Simulation summary

* antipolar orthorhombic (Pbca) HfO<sub>2</sub> with La on 12.5% of the cation sites and compensating vacancies on 3.12% of the O sites, the dopants filling adjacent cation planes in turn normal to the polar phase's b axis, unstrained Hf<sub>28</sub>La<sub>4</sub>O<sub>62</sub> supercell: r²SCAN (remark: not checked against measurements) shortest edge of the pseudocubic cell 5.100 Å, middle edge of the pseudocubic cell 5.145 Å, longest edge of the pseudocubic cell 5.273 Å
* Ti:HfO<sub>2</sub> in the non-polar Pbcn phase, 6.25% Ti on cation sites, +2% biaxial strain relative to the polar phase's (001) plane, lowest-energy orientation for this phase, one Hf<sub>30</sub>Ti<sub>2</sub>O<sub>64</sub> SQS cell: LDA (remark: not checked against measurements) shortest edge of the pseudocubic cell 5.057 Å, middle edge of the pseudocubic cell 5.273 Å, longest edge of the pseudocubic cell 5.450 Å
* tetragonal (P42/nmc) HfO2 with Sr on 3.12% of the cation sites and Nb on 6.25% of the cation sites, stress-free, one quasi-random Hf29Nb2SrO64 cell: LDA (remark: not checked against measurements; the tetragonal cell is distorted, and is tetragonal only on average) shortest edge of the pseudocubic cell 5.038 Å, middle edge of the pseudocubic cell 5.044 Å, longest edge of the pseudocubic cell 5.091 Å
* monoclinic (P21/c) HfO2 with Ca on 6.25% of the cation sites and Ta on 12.5% of the cation sites, stress-free, one quasi-random Hf26Ta4Ca2O64 cell: r²SCAN (remark: not checked against measurements) shortest edge of the pseudocubic cell 5.117 Å, middle edge of the pseudocubic cell 5.183 Å, longest edge of the pseudocubic cell 5.289 Å